Relaxed structures from a DFT study of CHCHCHCHC adsorbed on Al/Ru-terminated RuAl(110)

They can include metastable forms and reference structures, such as a clean host or a free molecule. Learned potentials proposed many of the starting structures, and made any amorphous part.

A slab (Al32C5H4Ru32), relaxed in rev-vdW-DF2 with the first 32 atoms held:
73
Lattice="10.3674 0 0 -3.4558 9.7744 0 0 0 25" pbc="T T F"
Ru 0.864 1.222 6
Al 3.456 1.222 6
Ru 6.048 1.222 6
Al 8.639 1.222 6
Al 0 3.665 6
Ru 2.592 3.665 6
Al 5.184 3.665 6
Ru 7.776 3.665 6
Ru -0.864 6.109 6
Al 1.728 6.109 6
Ru 4.32 6.109 6
Al 6.912 6.109 6
Al -1.728 8.553 6
Ru 0.864 8.553 6
Al 3.456 8.553 6
Ru 6.048 8.553 6
Al 0 0 8.116
Ru 2.592 0 8.116
Al 5.184 0 8.116
Ru 7.776 0 8.116
Ru -0.864 2.444 8.116
Al 1.728 2.444 8.116
Ru 4.32 2.444 8.116
Al 6.912 2.444 8.116
Al -1.728 4.887 8.116
Ru 0.864 4.887 8.116
Al 3.456 4.887 8.116
Ru 6.048 4.887 8.116
Ru -2.592 7.331 8.116
Al 0 7.331 8.116
Ru 2.592 7.331 8.116
Al 5.184 7.331 8.116
Ru 0.864 1.226 10.219
Al 3.459 1.224 10.21
Ru 6.049 1.219 10.212
Al 8.639 1.218 10.232
Al -0.016 3.656 10.186
Ru 2.571 3.678 10.239
Al 5.186 3.659 10.199
Ru 7.78 3.659 10.216
Ru -0.841 6.108 10.223
Al 1.738 6.13 10.202
Ru 4.314 6.108 10.225
Al 6.913 6.112 10.211
Ru 0.86 8.548 10.223
Al -1.741 8.555 10.202
Al 3.463 8.561 10.185
Ru 6.045 8.552 10.214
Ru 4.388 2.412 12.296
Al 3.53 4.815 12.328
Ru 6.06 4.853 12.293
Al 8.584 4.958 12.317
Al -0.056 7.345 12.334
Ru 7.753 7.374 12.301
Ru 4.278 9.705 12.302
Ru -0.869 9.755 12.295
Al 10.328 0.049 12.364
Al 1.816 2.394 12.357
Al 6.994 2.412 12.368
Ru -0.797 2.53 12.373
Ru 0.833 4.878 12.424
Ru 2.564 7.258 12.404
Al 5.188 7.3 12.353
Al 1.714 9.739 12.36
C 2.082 5.787 13.67
C 0.438 3.506 13.876
H -0.624 2.86 14.08
C 2.472 5.454 14.975
C 1.042 3.417 15.143
H 3.208 6.081 15.49
C 1.981 4.33 15.648
H 0.738 2.601 15.809
H 2.365 4.14 16.654

A slab (Al32C5H4Ru32), relaxed in rev-vdW-DF2 with the first 32 atoms held:
73
Lattice="10.3674 0 0 -3.4558 9.7744 0 0 0 25" pbc="T T F"
Ru 0.864 1.222 6
Al 3.456 1.222 6
Ru 6.048 1.222 6
Al 8.639 1.222 6
Al 0 3.665 6
Ru 2.592 3.665 6
Al 5.184 3.665 6
Ru 7.776 3.665 6
Ru -0.864 6.109 6
Al 1.728 6.109 6
Ru 4.32 6.109 6
Al 6.912 6.109 6
Al -1.728 8.553 6
Ru 0.864 8.553 6
Al 3.456 8.553 6
Ru 6.048 8.553 6
Al 0 0 8.116
Ru 2.592 0 8.116
Al 5.184 0 8.116
Ru 7.776 0 8.116
Ru -0.864 2.444 8.116
Al 1.728 2.444 8.116
Ru 4.32 2.444 8.116
Al 6.912 2.444 8.116
Al -1.728 4.887 8.116
Ru 0.864 4.887 8.116
Al 3.456 4.887 8.116
Ru 6.048 4.887 8.116
Ru -2.592 7.331 8.116
Al 0 7.331 8.116
Ru 2.592 7.331 8.116
Al 5.184 7.331 8.116
Ru 0.866 1.223 10.233
Al 3.469 1.24 10.171
Ru 6.05 1.223 10.205
Al 8.637 1.211 10.204
Ru 7.761 3.647 10.183
Ru 2.576 3.675 10.205
Al 5.163 3.656 10.223
Ru -0.867 6.111 10.22
Al 1.74 6.109 10.208
Ru 4.316 6.114 10.204
Al 6.892 6.09 10.193
Ru 6.088 8.534 10.233
Al -1.718 8.552 10.24
Ru 0.865 8.566 10.225
Al 3.478 8.567 10.224
Al 0 3.661 10.27
Al 8.551 4.875 12.197
Ru 7.812 0.064 12.318
Al 10.347 0.053 12.314
Al 1.739 2.422 12.292
Ru 4.281 2.372 12.304
Al 6.864 2.466 12.349
Al 3.431 4.832 12.339
Ru 5.977 4.897 12.284
Al 0.135 7.271 12.282
Ru 2.659 7.299 12.296
Al 1.789 9.748 12.348
Ru 0.851 4.871 12.441
Ru 7.761 7.276 12.443
Al 5.189 7.383 12.352
Ru -0.839 9.729 12.427
Ru 9.448 2.535 12.465
C -1.275 8.339 13.636
C -0.299 3.9 13.914
C -0.469 5.299 14.244
C -1.832 6.012 14.249
C -1.945 7.439 14.502
H 0.22 3.288 14.674
H 7.785 5.423 14.801
H 0.132 5.653 15.093
H -2.61 7.801 15.296

A slab (Al32C5H4Ru32), relaxed in rev-vdW-DF2 with the first 32 atoms held:
73
Lattice="10.3674 0 0 -3.4558 9.7744 0 0 0 25" pbc="T T F"
Ru 0.864 1.222 6
Al 3.456 1.222 6
Ru 6.048 1.222 6
Al 8.639 1.222 6
Al 0 3.665 6
Ru 2.592 3.665 6
Al 5.184 3.665 6
Ru 7.776 3.665 6
Ru -0.864 6.109 6
Al 1.728 6.109 6
Ru 4.32 6.109 6
Al 6.912 6.109 6
Al -1.728 8.553 6
Ru 0.864 8.553 6
Al 3.456 8.553 6
Ru 6.048 8.553 6
Al 0 0 8.116
Ru 2.592 0 8.116
Al 5.184 0 8.116
Ru 7.776 0 8.116
Ru -0.864 2.444 8.116
Al 1.728 2.444 8.116
Ru 4.32 2.444 8.116
Al 6.912 2.444 8.116
Al -1.728 4.887 8.116
Ru 0.864 4.887 8.116
Al 3.456 4.887 8.116
Ru 6.048 4.887 8.116
Ru -2.592 7.331 8.116
Al 0 7.331 8.116
Ru 2.592 7.331 8.116
Al 5.184 7.331 8.116
Ru 0.889 1.213 10.221
Al 3.462 1.217 10.223
Ru 6.039 1.23 10.239
Al 8.64 1.224 10.207
Al 0 3.667 10.213
Ru 2.603 3.652 10.223
Al 5.207 3.691 10.175
Ru 7.788 3.663 10.211
Ru -0.87 6.109 10.217
Al 1.732 6.103 10.201
Ru 4.314 6.112 10.203
Al 6.902 6.091 10.194
Al -1.741 8.534 10.224
Ru 6.049 8.545 10.212
Ru 0.852 8.562 10.225
Al 3.456 8.551 10.214
Al 10.317 0.05 12.286
Al 1.657 2.49 12.323
Ru 9.469 2.469 12.304
Ru 0.876 4.901 12.298
Al 3.472 4.875 12.346
Ru 6.041 4.888 12.305
Al 0.035 7.317 12.289
Ru 2.599 7.296 12.301
Al 5.183 7.324 12.349
Al 1.775 9.709 12.343
Ru 4.332 9.77 12.301
Ru 4.31 2.405 12.388
Al 6.909 2.458 12.359
Al -1.731 4.909 12.372
Ru -2.592 7.347 12.413
Ru 2.536 0.016 12.505
C 3.773 1.077 13.671
C -1.371 8.129 13.89
H -0.536 7.595 14.406
C -1.706 9.38 14.538
H -2.775 9.57 14.715
C 3.7 0.932 15.108
C 2.645 0.208 15.555
H 4.434 1.405 15.767
H 2.418 0.1 16.621

A slab (Al32C5H4Ru32), relaxed in rev-vdW-DF2 with the first 32 atoms held:
73
Lattice="10.3674 0 0 -3.4558 9.7744 0 0 0 25" pbc="T T F"
Ru 0.864 1.222 6
Al 3.456 1.222 6
Ru 6.048 1.222 6
Al 8.639 1.222 6
Al 0 3.665 6
Ru 2.592 3.665 6
Al 5.184 3.665 6
Ru 7.776 3.665 6
Ru -0.864 6.109 6
Al 1.728 6.109 6
Ru 4.32 6.109 6
Al 6.912 6.109 6
Al -1.728 8.553 6
Ru 0.864 8.553 6
Al 3.456 8.553 6
Ru 6.048 8.553 6
Al 0 0 8.116
Ru 2.592 0 8.116
Al 5.184 0 8.116
Ru 7.776 0 8.116
Ru -0.864 2.444 8.116
Al 1.728 2.444 8.116
Ru 4.32 2.444 8.116
Al 6.912 2.444 8.116
Al -1.728 4.887 8.116
Ru 0.864 4.887 8.116
Al 3.456 4.887 8.116
Ru 6.048 4.887 8.116
Ru -2.592 7.331 8.116
Al 0 7.331 8.116
Ru 2.592 7.331 8.116
Al 5.184 7.331 8.116
Al 3.487 1.247 10.134
Ru 0.896 1.238 10.205
Ru 6.062 1.201 10.214
Al 8.629 1.226 10.237
Al -0.017 3.67 10.237
Ru 2.584 3.668 10.202
Al 5.179 3.65 10.224
Ru 7.779 3.662 10.213
Ru -0.886 6.131 10.239
Al 1.718 6.102 10.213
Ru 4.315 6.096 10.203
Al 6.904 6.097 10.209
Al -1.726 8.547 10.221
Al 3.447 8.54 10.217
Ru 0.853 8.563 10.222
Ru 6.049 8.556 10.238
Al 0.133 0.055 12.208
Ru 4.252 2.321 12.298
Al 6.83 2.466 12.295
Al 8.641 4.842 12.339
Ru 0.854 4.892 12.314
Ru 6.033 4.894 12.293
Al 0.048 7.316 12.312
Ru 2.61 7.262 12.301
Al 5.16 7.347 12.32
Al 1.832 9.703 12.346
Ru 2.702 0.074 12.403
Ru 9.477 2.369 12.385
Al 1.679 2.5 12.354
Al 3.464 4.815 12.352
Ru 4.33 9.771 12.423
Ru 7.745 7.334 12.476
C -1.732 8.805 13.628
C 9.247 0.664 13.771
C 6.468 7.915 14.334
C 5.514 9.101 14.257
H 9.049 1.475 14.502
C -2.469 8.003 14.534
H 6.011 7.095 14.905
H 4.845 9.063 15.13
H -1.976 7.398 15.304

A slab (Al32C5H4Ru32), relaxed in rev-vdW-DF2 with the first 32 atoms held:
73
Lattice="10.3674 0 0 -3.4558 9.7744 0 0 0 25" pbc="T T F"
Ru 0.864 1.222 6
Al 3.456 1.222 6
Ru 6.048 1.222 6
Al 8.639 1.222 6
Al 0 3.665 6
Ru 2.592 3.665 6
Al 5.184 3.665 6
Ru 7.776 3.665 6
Ru -0.864 6.109 6
Al 1.728 6.109 6
Ru 4.32 6.109 6
Al 6.912 6.109 6
Al -1.728 8.553 6
Ru 0.864 8.553 6
Al 3.456 8.553 6
Ru 6.048 8.553 6
Al 0 0 8.116
Ru 2.592 0 8.116
Al 5.184 0 8.116
Ru 7.776 0 8.116
Ru -0.864 2.444 8.116
Al 1.728 2.444 8.116
Ru 4.32 2.444 8.116
Al 6.912 2.444 8.116
Al -1.728 4.887 8.116
Ru 0.864 4.887 8.116
Al 3.456 4.887 8.116
Ru 6.048 4.887 8.116
Ru -2.592 7.331 8.116
Al 0 7.331 8.116
Ru 2.592 7.331 8.116
Al 5.184 7.331 8.116
Ru 0.859 1.243 10.2
Al 3.458 1.226 10.22
Ru 6.06 1.218 10.229
Al 8.624 1.222 10.234
Al 0.012 3.688 10.223
Ru 2.602 3.665 10.206
Al 5.189 3.655 10.185
Ru 7.773 3.664 10.228
Ru -0.892 6.131 10.228
Al 1.691 6.088 10.172
Ru 4.286 6.084 10.187
Al 6.907 6.097 10.229
Ru 0.882 8.54 10.226
Al -1.711 8.576 10.213
Al 3.449 8.576 10.249
Ru 6.056 8.565 10.21
Al 5.033 7.35 12.116
Ru 2.576 0.046 12.308
Al 5.136 0.074 12.289
Ru -0.819 2.43 12.294
Ru 4.378 2.518 12.302
Al -1.663 4.848 12.309
Ru 0.908 4.975 12.319
Al -0.055 7.369 12.35
Al -3.444 9.765 12.318
Al 1.76 2.493 12.355
Al 6.963 2.458 12.362
Al 3.448 4.889 12.367
Ru 6.024 4.964 12.449
Ru 2.557 7.318 12.428
Ru 7.739 7.321 12.385
Ru 4.33 9.759 12.532
C 6.344 6.501 13.573
C 3.041 8.559 13.98
C 6.494 7.715 14.286
C 5.595 8.95 14.321
H 2.128 8.874 14.526
C 4.189 9.133 14.615
H 6.164 9.727 14.855
H 7.131 7.687 15.182
H 7.435 0.133 15.365
